With r2SCAN on r2SCAN+rVV10 geometries, we obtain for a C atom (bonded to 3 H and Si; one of 2 alike) of intact adsorbed SiMe2(NMe2)2 on α-cristobalite SiO2(101) with 4.9 F per nm² (coverage 0.61 per nm²) a ground-state q_Bader(C) of -0.76 e, an atoms-in-molecules (AIM) charge on C with the core vacancy present and its charge counted of -1.40 e and an adsorbate's uptake of Bader electrons in response to core ionisation (overstates the charge transfer) of 0.06. With HSE, we obtain for a pair made of a Si atom occupying a Hf lattice site and an Y atom occupying a Hf lattice site in m-hafnium(IV) oxide (charge 0, spin 1/2, about C1 symmetry, nucleus: O with 1 Si at 1.74 Å, 1 Hf at 2.24 Å and 1 Y at 2.77 Å, 2.13 Å from the atom with the most spin) (remark: a lower, rearranged state exists) an a_iso(¹⁷O) of -68.6 MHz, an axial component of the ¹⁷O hyperfine tensor, (A∥ − A_iso)/2 of -75.7 MHz, a ¹⁷O NQCC of 8.19 MHz, a ηQ of 0.54, a spin density integrated over the atom's Voronoi cell of 0.464 electrons and an atomic s spin population ρs (PAW sphere) of 0.012 electrons.